- fluorine-terminated silicon (100) in the 2×1 reconstruction (one F at each end of every dimer), one impact of a neutral 25 eV Ar atom, incident along the normal, aimed at a point 0.1 Å from the middle of the widest gap between the top atoms, on a line that passes 1.89 Å from Si 1.2 Å below the top and 0.15 Å from Si 2.5 Å below the top, slab at 0 K, depths below the host's highest atom, negative above it: r2SCAN molecular dynamics (remark: the slab is thin for this impact; one trajectory, not a mean) depth z of the projectile 1.2 fs into the simulation -3.39 Å, depth z of the projectile 7.1 fs into the simulation -2.74 Å, depth z of the projectile 13 fs into the simulation -2.09 Å, depth z of the projectile 18.9 fs into the simulation -1.44 Å, depth z of the projectile 24.9 fs into the simulation -0.79 Å, depth z of the projectile 31 fs into the simulation -0.14 Å